| Crystal | Symmetry | Case | Method | Remark | Result |
|---|---|---|---|---|---|
| MoSiC2 | R3m | - | PBEsol | - | density of states within about 0.2 eV of the Fermi level 0.394 states/eV per atom; mean Fermi velocity 3.127 10⁵ m/s |
| BaCuTiO4 | I4mm | at p = 8 GPa | PBE | doubtful | density of states within about 0.2 eV of the Fermi level 0.094 states/eV per atom |